r2SCAN on HSE06 geometries predicts that the Ge_Al-H_i associate in alpha-Al2O3 (R-3c) (charge +1, spin 1/2, about C1 symmetry, nucleus: Al with 6 O at 1.83 to 1.99 Å, 3.45 Å from the atom with the most spin) (remark: this charge is never the stable one) has a quadrupole coupling eQVzz/h of ²⁷Al of -2.93 MHz and a net spin on the atom (in its Voronoi cell) of 0.005 electrons.
HSE gives a H_i center in wurtzite AlN (charge 0, spin 1/2, about C3v symmetry, nucleus: Al with 4 N at 1.89 to 1.90 Å, 2.45 Å from the atom with the most spin, mean of 3 alike) (remark: this charge is never the stable one) a quadrupole coupling eQVzz/h of ²⁷Al of 1.35 MHz, a field-gradient asymmetry η of 0.49, a net spin on the atom (in its Voronoi cell) of -0.001 electrons and a net d spin on the atom (in its PAW sphere) of -0.001 electrons.